Q: What does r²SCAN+U shifted to the HSE06 gap give for tetragonal Li$_{2}$NiSnO$_{4}$ (I$\bar{4}$m2, #119)?
A: The refractive index in the long-wavelength limit is 1.94, the electronic dielectric constant is 3.78, the real part of the complex refractive index at 589 nm is 1.99, the long-wavelength Δn is 0.011, the birefringence at 589 nm is 0.007 and the constringence is 31.